Calculated properties

Task: estimate the r2SCAN result for W5Mo3 (P4/mmm).
Answer: colour CIELAB (L*) 80, colour CIELAB (a*) 0.00, colour CIELAB (b*) 2 and colour CIELAB (C*) 2

Q: What does r2SCAN give for BaCaSn3 (Cmce)?
A: The colour CIELAB (L*) is 77, the colour CIELAB (a*) is -1, the colour CIELAB (b*) is 1 and the colour CIELAB (C*) is 1.

Task: estimate the r2SCAN result for Ba2MgTaO6 (Fm-3m).
Answer: colour CIELAB (L*) 33, colour CIELAB (a*) -4, colour CIELAB (b*) -6 and colour CIELAB (C*) 8

Task: estimate the r2SCAN result for BaNiRhSb2 (I-4m2).
Answer: colour CIELAB (L*) 70, colour CIELAB (a*) 0.00, colour CIELAB (b*) 7 and colour CIELAB (C*) 7

Q: What does r2SCAN give for Ca2La3Rh2 (C2/m)?
A: The colour CIELAB (L*) is 76, the colour CIELAB (a*) is 3, the colour CIELAB (b*) is 3 and the colour CIELAB (C*) is 4.

Q: What does r2SCAN give for Pd5Pt5Al2 (C2/m)?
A: The colour CIELAB (L*) is 84, the colour CIELAB (a*) is 1, the colour CIELAB (b*) is 5 and the colour CIELAB (C*) is 5.

Q: What does r2SCAN+rVV10 give for AgTe2Se (I4/mmm)?
A: The colour CIELAB (L*) is 95, the colour CIELAB (a*) is -4, the colour CIELAB (b*) is 11 and the colour CIELAB (C*) is 12.

Task: estimate the r2SCAN result for La3Co2Al3 (C2/m).
Answer: colour CIELAB (L*) 78, colour CIELAB (a*) 3, colour CIELAB (b*) -1 and colour CIELAB (C*) 3

Task: estimate the r2SCAN result for Y5Ag4In (P4/mmm).
Answer: colour CIELAB (L*) 73, colour CIELAB (a*) 4, colour CIELAB (b*) 7 and colour CIELAB (C*) 8

Q: What does r2SCAN give for Cu4Au3Ga4 (P1)?
A: The colour CIELAB (L*) is 89, the colour CIELAB (a*) is 2, the colour CIELAB (b*) is 12 and the colour CIELAB (C*) is 12.

Task: estimate the r2SCAN result for V6WGe (Pm-3).
Answer: colour CIELAB (L*) 82, colour CIELAB (a*) 1, colour CIELAB (b*) 4 and colour CIELAB (C*) 4

Q: What does r2SCAN give for Sr4InGa2 (R-3m)?
A: The colour CIELAB (L*) is 82, the colour CIELAB (a*) is 0.00, the colour CIELAB (b*) is -1 and the colour CIELAB (C*) is 1.

Task: estimate the r2SCAN result for NbFeIrAl (F-43m).
Answer: colour CIELAB (L*) 76, colour CIELAB (a*) 1, colour CIELAB (b*) 0.00 and colour CIELAB (C*) 1

Q: What does r2SCAN+rVV10 give for K3AgAu2Cl9 (P-3m1)?
A: The colour CIELAB (L*) is 56, the colour CIELAB (a*) is 24, the colour CIELAB (b*) is 63 and the colour CIELAB (C*) is 67.

Q: What does r2SCAN+rVV10 give for SrCa2LaTe4 (P2/m)?
A: The colour CIELAB (L*) is 48, the colour CIELAB (a*) is 0.00, the colour CIELAB (b*) is -12 and the colour CIELAB (C*) is 12.

Task: estimate the r2SCAN result for Ba2Mg15Ag2 (R-3m).
Answer: colour CIELAB (L*) 90, colour CIELAB (a*) 0.00, colour CIELAB (b*) 2 and colour CIELAB (C*) 2